Simulation summary

When the reaction Cl* + H* → HCl(g) (recombinative desorption) at neighbouring atoms of two dimers in one row (Si-Cl and Si-H) on otherwise clean silicon(001)-2×1 with one arsenic atom bonded to the first atom as its dimer partner (2.36 nm² cell) is calculated with RPBE//r²SCAN+rVV10 (remark: r2SCAN+rVV10 missed its lab check on barriers; the saddle may be that of another motion), the ΔE‡ is 2.74 eV.
When the etch step (*Si)2(*SiF)SiF + HF(g) → (*Si)(*SiF)SiF2 + *SiH (HF breaking the Si-Si back bond; doped with P; P in place of a subsurface Si, two bonds from the site) on Si(100)-(2×1), with one F on each dimer atom (1.18 nm² cell) is calculated with rev-vdW-DF2//r²SCAN+rVV10 (remark: r2SCAN+rVV10 missed its lab check on barriers; a state is metallic, and so sensitive to the k-mesh; for very heavy doping, and the dopant's effect is uncertain by about 0.1 eV), the ΔE‡ relative to the adsorbed reactants is 1.57 eV, the transition state energy E_TS referenced to the free reactants is 1.18 eV and the activation energy of the reverse reaction is 1.69 eV.
We ran r²SCAN+rVV10 on the reaction Ge (adatom) + In (top layer) → Ge (top layer) + In (adatom) (an adatom's exchange into the top layer) on clean InN (10-10) facet (1.61 nm² cell) (remark: not checked against measurements) and found that its ΔE‡ is 0.69 eV and its reverse reaction barrier is 1.70 eV.
When the reaction Al (adatom) + Ge (top layer) → Al (top layer) + Ge (adatom) (an adatom's exchange into the top layer) on 2×1-reconstructed clean Ge(001) (2.56 nm² cell) is calculated with r²SCAN+rVV10 (remark: not checked against measurements), the ΔE‡ is 0.58 eV and the reverse reaction barrier is 0.51 eV.
We ran HSE06-D3(BJ)//r²SCAN+rVV10 on the reaction Hf-O-H* + Zr(NMe2)4 → Hf-O-Zr(NMe2)3* + HNMe2 (next cycle's ligand exchange; following O-H* + HfCl4 → O-HfCl3* + HCl and then O-HfCl3* + H2O → O-HfCl2(OH)* + HCl and then O-HfCl2(OH)* + H2O → O-HfCl(OH)2* + HCl and then O-HfCl(OH)2* + H2O → O-Hf(OH)3* + HCl; the grafted Hf is bonded to one O and one OH of the surface) on alpha-cristobalite SiO₂ (101) surface, single silanol coverage 4.9 /nm² (1.63 nm² cell) (remark: r2SCAN+rVV10 missed its lab check on barriers) and found that its forward reaction barrier from the adsorbed state is 0.20 eV, its relative energy of the transition state (zero = separated reactants) is -1.83 eV, its reverse barrier from the adsorbed products is 0.98 eV and its overall energy barrier including desorption (largest rise from any state to a later one) is 1.32 eV.
When the reaction PhCOOH → C7H5O2* + H* (by C-H scission; PhCOOH = benzoic acid) on bare Cu(111) (0.88 nm² cell) is calculated with optB88-vdW//r²SCAN+rVV10 (remark: r2SCAN+rVV10 missed its lab check on barriers), the transition-state energy relative to the adsorbed state is 1.80 eV and the ΔE_TS (vs. separated reactants) is 0.98 eV.
We ran optB88-vdW//r²SCAN+rVV10 on the reaction N-H* + Si2Cl6 → N-SiCl3* + SiHCl3 on amorphous Si₃N₄, surface groups: 4.3 NH₂/nm² + 4.3 NH/nm² (1.16 nm² cell) (remark: r2SCAN+rVV10 missed its lab check on barriers; a higher saddle may lie on the way; includes a surface proton's move; its edge-sharing tetrahedra may be unusually reactive; one patch of a glass that a learned potential made; the slab has a lower form) and found that its transition-state energy relative to the adsorbed state is 0.74 eV.
We ran rev-vdW-DF2//r²SCAN+rVV10 on the reaction MoO2Cl* + H2 → MoHO2* + HCl on AlN(0001) surface (3/4 ML NH₂ + 1/4 ML NH₃ atop Al) bearing N-MoO₂Cl* formed from N-H* and MoO₂Cl₂ with release of HCl (1.00 nm² cell) (remark: not checked against measurements; the polar slab has an unscreened field; the precursor's own reaction is doubtful; the reference surface relaxed to a lower form) and found that its transition-state energy relative to the adsorbed state is 1.53 eV, its ΔE_TS (vs. separated reactants) is 1.44 eV, its energy of the separated products relative to the separated reactants is 1.75 eV and its annealed-surface reaction energy, separated reactants to separated products is 1.49 eV.
When the reaction GeH4(g) → GeH3* + H* (dissociative adsorption; GeH3 goes to the Ge atom and H to the Si atom) at the two atoms of one dimer (bare Si and bare Ge) on 2×1-reconstructed clean Si(001) (2.36 nm² cell) is calculated with RPBE//r²SCAN+rVV10 (remark: r2SCAN+rVV10 missed its lab check on barriers), the forward reaction barrier from the adsorbed state is 0.33 eV, the relative energy of the transition state (zero = separated reactants) is 0.39 eV, the reverse reaction barrier is 1.82 eV and the overall energy barrier (largest rise from any state to a later one) is 0.39 eV.
We ran r²SCAN+rVV10 on the reaction MoCl5 → MoCl4* + Cl* at a full inhibitor layer of butylphosphonic acid (bound by BuPO3H2 → PC4H10O3* + ½ H2; 5.9 per nm²) on bare Mo(110) surface (1.54 nm² cell) (remark: not checked against measurements; from a constrained structure, not a true saddle; the adsorbed precursor is ionized, so this holds only at about one per cell) and found that its transition-state energy relative to the adsorbed state is 7.53 eV.
We ran optB88-vdW//r²SCAN+rVV10 on the reaction HfCl4 → HfCl3* + Cl* on adsorbate-free amorphous HfO₂ (1.19 nm² cell) (remark: r2SCAN+rVV10 missed its lab check on barriers; an unconfirmed saddle; one patch of a glass that a learned potential made; other bonds change too; the adsorbed molecule has a nearly broken bond) and found that its transition-state energy relative to the adsorbed state is 0.01 eV.
When the reaction PH3(g) → PH2* + H* (dissociative adsorption) at the two atoms of one dimer (bare Si and bare Si) on clean Si0.75Ge0.25(001)-2×1 (2.41 nm² cell) is calculated with rev-vdW-DF2//r²SCAN+rVV10 (remark: r2SCAN+rVV10 missed its lab check on barriers; one random arrangement of the alloy), the forward reaction barrier from the adsorbed state is 0.85 eV, the relative energy of the transition state (zero = separated reactants) is -0.38 eV and the reverse reaction barrier is 1.70 eV.
We ran HSE06-D3(BJ)//r²SCAN+rVV10 on the reaction SiH4(g) → SiH3* + H* (dissociative adsorption; SiH3 goes to the As atom and H to the Al atom) at two bonded surface atoms (bare Al and bare As) on clean (110) AlAs (1.36 nm² cell) (remark: r2SCAN+rVV10 missed its lab check on barriers) and found that its barrier height ΔE‡ referenced to the adsorbed reactant state is 0.76 eV, its transition state energy E_TS referenced to the non-interacting reactants is 0.21 eV, its reverse barrier height is 1.12 eV and its overall energy barrier (largest rise from any state to a subsequent one) is 0.76 eV.
We ran RPBE//r²SCAN+rVV10 on the reaction BCl3(g) + H* → BCl2* + HCl(g) (exchange with a surface group; the two bonds swap partners) at a surface Ge atom on H-covered Ge(110) (1.36 nm² cell) (remark: not checked against measurements) and found that its forward reaction barrier from the adsorbed state is 1.94 eV, its relative energy of the transition state (zero = separated reactants) is 2.09 eV, its reverse barrier from the adsorbed products is 1.03 eV and its overall energy barrier including desorption (largest rise from any state to a later one) is 2.09 eV.
We ran r²SCAN+rVV10 on the reaction phenol → C6H5O* + H* (by C-H scission, on the surface's metal atoms) on clean TiN(100) surface (1.16 nm² cell) (remark: this method missed its lab check on barriers) and found that its transition-state energy relative to the adsorbed state is 1.47 eV and its ΔE_TS (vs. separated reactants) is 0.35 eV.
When the reaction Hf(NO3)4 → HfN4O12* (with its ring open) at a full inhibitor layer of acetic acid (bound by AcOH → C2H3O2* + ½ H2; 7.6 per nm²) on bare Ru(0001) surface (1.57 nm² cell) is calculated with optB88-vdW//r²SCAN+rVV10 (remark: not checked against measurements; an inhibitor lifts off the surface, over an unknown barrier; includes a rearrangement of the surface; the adsorbed precursor is ionized, so this holds only at about one per cell; the inhibitors move aside, over an unknown barrier), the transition-state energy relative to the adsorbed state is 0.50 eV.
When the ligand transfer F* + TiCl4 → Cl* + TiFCl3, which hands Cl to the added Al atom (originally bonded to 5 F) on α-AlF3(01-12) with one added AlF3 unit (1.92 nm² cell) is calculated with r²SCAN+rVV10 (remark: this method missed its lab check on barriers; a higher saddle may lie on the way; a lower path may exist; the barrier may be largely the molecule's release from another site), the intrinsic barrier from the adsorbed state is 1.79 eV, the apparent activation barrier relative to the separated reactants is 0.14 eV, the reverse barrier from the adsorbed products is 1.85 eV and the overall barrier including desorption (largest rise from any state to a later one) is 1.81 eV.
When the reaction BH3(g) + H* → BH2* + H2(g) (exchange with a surface group; the two bonds swap partners) at a surface Si atom on H-covered Si(001)-2×1, with one C atom just under the site (2.36 nm² cell) is calculated with HSE06-D3(BJ)//r²SCAN+rVV10 (remark: not checked against measurements; a barrierless path may exist; a higher saddle may lie on the way; the saddle covers only a later part of the step; the saddle may be that of another motion), the activation energy from the start of the reaction path is 0.49 eV, the relative energy of the transition state (zero = separated reactants) is -0.13 eV and the reverse barrier from the adsorbed products is 0.16 eV.
When the ligand transfer F* + AlCl2(CH3) → Cl* + AlFCl(CH3), which hands Cl to a top Zr atom (originally bonded to 6 F) on (100) surface of β-ZrF₄ (1.54 nm² cell) is calculated with HSE06-D3(BJ)//r²SCAN+rVV10 (remark: r2SCAN+rVV10 missed its lab check on barriers; a higher saddle may lie on the way), the intrinsic barrier from the adsorbed state is 0.02 eV, the apparent activation barrier relative to the separated reactants is -1.63 eV, the reverse barrier from the adsorbed products is 0.17 eV and the overall barrier including desorption (largest rise from any state to a later one) is 1.81 eV.
We ran HSE06-D3(BJ)//r²SCAN+rVV10 on the reaction OH* + aniline → NHPh* + H2O (surface group's replacement) on hydroxylated anatase TiO₂(001) surface with a terminal OH density of 4.7 nm⁻² (1.28 nm² cell) (remark: not checked against measurements; the barrier may be largely the molecule's release from another site) and found that its forward reaction barrier from the adsorbed state is 1.30 eV, its relative energy of the transition state (zero = separated reactants) is 0.11 eV, its reverse barrier from the adsorbed products is 0.08 eV and its overall energy barrier including desorption (largest rise from any state to a later one) is 1.47 eV.
When the reaction GeH4(g) + H* → GeH3* + H2(g) (exchange with a surface group; the molecule's Ge atom gives one of its own H atoms to the leaving group, and takes the surface's) at a surface Si atom on hydrogen-covered silicon (001)-2×1 surface with a single subsurface phosphorus atom immediately under the reacting site (2.36 nm² cell) is calculated with rev-vdW-DF2//r²SCAN+rVV10 (remark: not checked against measurements; the saddle covers only part of the step), the forward reaction barrier from the adsorbed state is 1.94 eV, the relative energy of the transition state (zero = separated reactants) is 1.74 eV and the overall energy barrier including desorption (largest rise from any state to a later one) is 1.94 eV.
When the reaction C2H5O* → C2H4 + O* + H* at a full inhibitor layer of ethanol (bound by EtOH + OH* → C2H5O* + H2O; 4.5 per nm²) on hydroxylated m-ZrO₂(-111) with 4.5 × 10¹⁴ bridging OH/cm² (1.33 nm² cell) is calculated with HSE06-D3(BJ)//r²SCAN+rVV10 (remark: r2SCAN+rVV10 missed its lab check on layers' densities and losses), the energy barrier to reaction is 1.68 eV, the E_rxn, adsorbed final state is 0.92 eV, the ΔE_rxn (separated products) is 1.36 eV and the desorption energy of the gaseous by-product is 0.43 eV.